{"formula": "LuMgCuAs2", "sg": "P3m1", "xc": "DFT (r2SCAN)", "magnetic moment per atom [μB/atom]": 0.00}
{"formula": "CsBr2F", "sg": "P4/mmm", "xc": "HSE06+D3", "magnetic moment per atom [μB/atom]": 0.00}
{"formula": "RbAg7B24O40", "sg": "P1", "xc": "r²SCANh", "magnetic moment per atom [μB/atom]": 0.00}
{"formula": "Ca7Ce8Re8TlH48", "sg": "F-43m", "xc": "r²SCAN+U", "remark": "the magnetic order is undecided", "magnetic moment per atom [μB/atom]": 0.10}
{"formula": "BaGeF6", "sg": "R-3m", "xc": "DFT (r2SCAN)", "magnetic moment per atom [μB/atom]": 0.00}
{"formula": "LuSc7Cr8Te8O48", "sg": "P-1", "xc": "r²SCAN+U", "magnetic moment per atom [μB/atom]": 0.00}
{"formula": "Th2NiSi3", "sg": "Fmmm", "xc": "DFT (r2SCAN)", "magnetic moment per atom [μB/atom]": 0.00}
{"formula": "TaGa", "sg": "Cmcm", "xc": "r²SCAN+rVV10", "magnetic moment per atom [μB/atom]": 0.00}
{"formula": "Ti3N", "sg": "R-3c", "xc": "DFT (LDA)", "magnetic moment per atom [μB/atom]": 0.00}
{"formula": "Sillén X1 phase BaBiO2Br", "xc": "DFT (r2SCAN)", "magnetic moment per atom [μB/atom]": 0.00}
{"formula": "LuPb2", "sg": "I4/mmm", "xc": "DFT (r2SCAN)", "magnetic moment per atom [μB/atom]": 0.00}
{"formula": "Zr4ZnGa10Al", "sg": "Pmm2", "xc": "r²SCAN+rVV10", "magnetic moment per atom [μB/atom]": 0.00}
{"formula": "NaAsS2", "sg": "P2_1/c", "xc": "r²SCANh", "magnetic moment per atom [μB/atom]": 0.00}
{"formula": "TiRu4Al3", "sg": "Im-3m", "xc": "DFT (r2SCAN)", "magnetic moment per atom [μB/atom]": 0.00}
{"formula": "BaTiV2O8", "sg": "P-3m1", "xc": "DFT (r2SCAN)", "magnetic moment per atom [μB/atom]": 0.00}
{"formula": "Ti2Ga", "sg": "P6_3/mmc", "xc": "DFT (r2SCAN)", "magnetic moment per atom [μB/atom]": 0.25}
{"formula": "Mg15ZnTa8N24", "sg": "P1", "xc": "r²SCANh", "magnetic moment per atom [μB/atom]": 0.00}
{"formula": "Mg15PtS16", "sg": "Im-3m", "xc": "r²SCANh", "magnetic moment per atom [μB/atom]": 0.00}
{"formula": "Sc3SnTe2", "sg": "Immm", "xc": "r²SCAN+rVV10", "magnetic moment per atom [μB/atom]": 0.00}
{"formula": "Ce11O20", "sg": "P-1", "xc": "DFT (r2SCAN)", "remark": "the magnetic order is undecided", "magnetic moment per atom [μB/atom]": 0.13}
{"formula": "RbVO3", "sg": "Pbcm", "xc": "r²SCAN+rVV10", "magnetic moment per atom [μB/atom]": 0.00}
{"formula": "Lu3Tl", "sg": "P6_3/mmc", "xc": "DFT (r2SCAN)", "remark": "the magnetic order is undecided", "magnetic moment per atom [μB/atom]": 0.36}
{"formula": "Rb2IrF6", "sg": "P-3m1", "xc": "DFT (r2SCAN)", "magnetic moment per atom [μB/atom]": 0.00}
{"formula": "Ba3BiN", "sg": "P63/mmc", "xc": "r²SCAN+rVV10", "magnetic moment per atom [μB/atom]": 0.00}
{"formula": "CaZn31O16Se16", "sg": "C2", "xc": "r²SCANh", "magnetic moment per atom [μB/atom]": 0.00}
{"formula": "BaCu2Te2", "sg": "Pnma", "xc": "DFT (r2SCAN)", "magnetic moment per atom [μB/atom]": 0.00}
{"formula": "FeAlO3", "sg": "R-3", "xc": "r²SCAN+U", "magnetic moment per atom [μB/atom]": 0.00, "experimental value": "FeAlO3 (orthorhombic, Pna21): saturation moment per atom = 0.08 μB (powder, approximate, spontaneous magnetization per Fe)"}
{"formula": "Sr2Nb5O9", "sg": "P4/mmm", "xc": "DFT (r2SCAN)", "magnetic moment per atom [μB/atom]": 0.00}
{"formula": "Ca8La8MnFe8Sn7O48", "sg": "P1", "xc": "r²SCAN+U", "magnetic moment per atom [μB/atom]": 0.00}
{"formula": "Ag2GeO3", "sg": "P2_12_12_1", "xc": "r²SCAN+rVV10", "magnetic moment per atom [μB/atom]": 0.00}
{"formula": "beta-ZnMoO4", "xc": "hybrid DFT (HSE06)", "magnetic moment per atom [μB/atom]": 0.00}
{"formula": "AgCdSb", "sg": "F-43m", "xc": "r²SCAN+rVV10", "magnetic moment per atom [μB/atom]": 0.00}